Computed values

We ran r2SCAN+D3(BJ) on a 2D slab of InGaSeTe [R3m] (thickness 1 layer) and found that its hole mass (harmonic mean over directions) is 2.971 m_e.